Computed values

r2SCAN predicts that tetragonal F1 Nd1 Te1 in P4/nmm has a mean Bader basin volume (Nd) of 18.6 Å³, a mean Bader basin volume (Te) of 36.0 Å³ and a mean Bader basin volume (F) of 12.8 Å³.